Within r2SCAN+rVV10, the etch step *Hf + *OH + HCl(g) + H2O(g) → *Hf-Cl + H2O(g) + H2O(g) (HCl turning OH into H2O, with H2O as the proton's relay) on OH-terminated a-HfO2, 6.7 OH/nm² (1.19 nm² supercell) (remark: one patch of a glass that a learned potential made) is found to have a ΔZPE of co-adsorption of both reactants, pre-reaction of 0.17 eV and a ZPE correction to the reaction energy (separated reactants → separated products) of 0.05 eV.
Within r2SCAN+rVV10, the etch step (*N)2SiF2 + HF(g) + H2O(g) → (*N)SiF3 + *NH + H2O(g) (HF breaking the Si-N back bond, with H2O as the proton's relay; once the site has reacted with 1 HF) on amorphous Si3N4 with 4.3 F and 4.3 NH per nm² (at the Si that starts bonded to F at 1.58, F at 1.58, N at 1.72 and N at 1.74 Å, whose 1.72 Å bond breaks, 1.16 nm² cell) (remark: one patch of a glass that a learned potential made; one site of one small amorphous model; the surface is metastable, as it has a lower form) is found to have a zero-point correction ΔE_ZPE to the adsorption energy of the co-adsorbed reactant pair of 0.17 eV.
The etch step (*Si)SiI3 + HF(g) + H2O(g) → *SiH + H2O(g) + SiI3F(g) (HF breaking the last Si-Si back bond, with H2O as the proton's relay) on slab of Si(111) whose top-layer atoms are each capped with one H (cell area 1.15 nm²) was studied in r2SCAN+rVV10, where its zero-point correction ΔE_ZPE to the adsorption energy of the co-adsorbed reactant pair equals 0.14 eV and its ZPE correction to the reaction energy (separated reactants → separated products) equals 0.02 eV.
Within r2SCAN+rVV10, the etch step (*O)4Si + HF(g) + H2O(g) → (*O)3SiF + *OH + H2O(g) (HF breaking the Si-O back bond, with H2O as the proton's relay) on bare α-quartz SiO2(0001), closed by siloxane bridges (cell area 1.44 nm²) is found to have a zero-point correction ΔE_ZPE to the adsorption energy of the co-adsorbed reactant pair of 0.17 eV.
The etch step *InF + *O + HF(g) + H2O(g) → *InF-F + *O-H + H2O(g) (HF splitting its H-F bond over InF and O, with H2O as the proton's relay) on fluorinated C-type (bixbyite) In2O3(111) with 3.4 μ-F per nm² (at a site with one In that starts bonded to O at 2.15, O at 2.16, O at 2.20, O at 2.25, O at 2.27 and F at 2.28 Å, 1.78 nm² cell) was studied in r2SCAN+rVV10, where its zero-point correction ΔE_ZPE to the adsorption energy of the co-adsorbed reactant pair equals 0.18 eV.
The etch step *TiCl2 + *O + HF(g) + HF(g) → *TiCl2-F + *O-H + HF(g) (HF splitting its H-F bond over TiCl2 and O, with a second HF as the proton's relay) on chlorine-terminated rutile TiO2 (110) facet with 2.6 bridging and 2.6 singly coordinated Cl per nm² (initial bond lengths of one Ti at the site: Ti–O 1.83, 1.84, 1.96, 2.01 Å and Ti–Cl 2.47, 2.50 Å, 1.15 nm² cell) was studied in r2SCAN+rVV10 (remark: includes the strain of a crowded layer; sensitive to the slab's thickness), where its ΔZPE of co-adsorption of both reactants, pre-reaction equals 0.11 eV.
Within r2SCAN+rVV10, the etch step *AlCl + *O + HF(g) + HF(g) → *AlCl-F + *O-H + HF(g) (HF splitting its H-F bond over AlCl and O, with a second HF as the proton's relay) on chlorinated (0001) surface of α-Al2O3 bearing 5.1 terminal chlorine atoms and 5.1 bridging OH groups per square nanometer (cell area 1.37 nm²) is found to have a zero-point correction ΔE_ZPE to the adsorption energy of the co-adsorbed reactant pair of 0.13 eV and a ZPE correction to the reaction energy (separated reactants → separated products) of 0.12 eV.